Pr4OsTl [F-43m] / r2SCAN / shear modulus 23 GPa / Young's modulus 61 GPa
LaSeS [Pnma] / r2SCAN / volume 24.6 Å³/atom
Bi2S3 [P21/m] / r2SCAN+D4 / density 6.02 g/cm³ / energy above competing phases 34 meV/atom; vs experimental value: Bi2S3 (Pnma): density = 6.82 g/cm³
BiAuO2 [Pnma] / r2SCAN / volume 17.9 Å³/atom
Ti2InO [P63/mmc] / linear response in PBEsol / electron-phonon coupling λ 1.03
SnWS2 [P63/mmc] / r2SCAN+rVV10 / net moment 0.00 μB/atom
TiNi8Ga3 [Pmma] / r2SCAN / density 8.78 g/cm³ / energy above competing phases 11 meV/atom / cohesive energy 4.59 eV/atom / states at Fermi level 0.45 per eV per atom
TbCuS2 [P21/c] / r2SCAN (remark: 4f moments left out) / net moment 0.00 μB/atom
K2ThCl6 [C2/c] / r2SCAN+rVV10 / energy of formation -2.51 eV/atom
Al2Si5C5N2 [R3m] / HSE06 / complexity factor of the electrons in HSE06 3.4 / electron mass in HSE06, in the lightest direction 0.31 mₑ / electron mass in HSE06, in the heaviest direction 0.73 mₑ / least vertical distance from the electrons' band to the next, near its edge, in HSE06 0.86 eV / assured complexity factor of the electrons in HSE06 3.4 / assured density-of-states mass of the electrons in HSE06 0.87 mₑ
zircon-type NbBO4 / r2SCAN / density 5.23 g/cm³ / energy above competing phases -53 meV/atom / cohesive energy 6.80 eV/atom; vs experimental value: density = 5.27 g/cm³ (zircon type, X-ray density)
Cs2MgTiSi2 [P-4m2] / r2SCAN / bulk modulus 17 GPa